At the r2SCAN+rVV10//rev-vdW-DF2 level, SiHOH(a) → SiOH(a) + H(a) on the Ru(10-11) facet (remark: not checked against measurements) shows a reaction energy with each species adsorbed separately of -0.92 eV. According to optB88-vdW//r2SCAN+rVV10, the reaction [O]* + Ru(tmm)(CO)3 → [O]Ru(tmm)(CO)2* + CO (Ru(tmm)(CO)3 = tricarbonyl(trimethylenemethane)ruthenium) at a full inhibitor layer of acetic acid (bound by AcOH → C2H3O* + O* + ½ H2; 3.9 per nm²), less one molecule per cell, on clean Mo(110) (1.54 nm² periodic slab model) (remark: not checked against measurements) has a reaction energy to the adsorbed products, relative to the separated reactants of -0.94 eV and a ΔE_r for non-interacting reactants going to non-interacting products of 0.58 eV.